DFT results

Crystal  Symmetry  System  Theory  Remark  Result
Ta<sub>3</sub>Ru<sub>3</sub>GeSi<sub>2</sub>  P-62m  -  optB88-vdW  doubtful: it includes the strain energy of another functional's geometry  formation energy from the elements -0.41 eV/atom
Zr<sub>2</sub>N<sub>2</sub>Te  P-3m1  -  PET-OMAD-S (machine-learned potential)  -  K<sub>0</sub> 135 GPa
Bi<sub>2</sub>SSe<sub>2</sub>  C2/m  -  AM05  -  reciprocal of the direction-averaged inverse hole effective mass 0.444 mₑ
V6TeSe  P-3  -  PBEsol  -  calculated E<sub>gap</sub> 0.00 eV
Na2MnSiSe4  P-4  -  PBEsol  -  conduction-band effective mass 1.66 mₑ
C8H5ClN4  P-1  at 1.5 GPa  r2SCAN+D3(BJ)  -  conduction-band effective mass 1.49 mₑ
MnCo<sub>7</sub>  Im-3m  -  PBEsol  -  elastic stiffness coefficient c<sub>44</sub> 144.7 GPa; largest local magnetic moment (spin contribution) 2.887 μB; Poisson's ratio (Hill) 0.357
Hf<sub>2</sub>Zr<sub>3</sub>N<sub>4</sub>  P-3m1  +3% (0001) biaxial strain  PBEsol  -  cell volume per atom 13.3 A^3/atom
YSc<sub>2</sub>Ge<sub>4</sub>  Immm  at the lattice parameters of YSc<sub>2</sub>Si<sub>4</sub>  PBEsol  -  near-Fermi-level density of states (DOS, window half-width ≈ 0.2 eV) 0.325 states/eV per atom; modulus of rigidity (Hill average) 56.24 GPa; polycrystalline Young's modulus (Hill) 146.5 GPa; Poisson's ratio (Hill) 0.302; polycrystalline P-wave velocity 5.655 km/s; transverse elastic wave velocity in the polycrystal 3.010 km/s
Sc<sub>2</sub>PSe  Pmmn  +1.5% (001) biaxial strain  PBEsol+SOC  -  calculated E<sub>gap</sub> 0.00 eV
TiMnSb  P4/nmm  -  MACE-MPA-0 (machine-learned potential)  -  cell volume per atom 17.4 A^3/atom
Pb<sub>3</sub>HgSe<sub>2</sub>Te<sub>2</sub>  Amm2  -  HSE06  -  onset of the high-absorption region (α ≥ 10/μm) 1.782 eV; spectral reflectance at 589 nm 47.43 %; RI at 589 nm 5.091; Im(ñ) at 589 nm 1.278; RI at 193 nm 1.244; Im(ñ) at 193 nm 1.659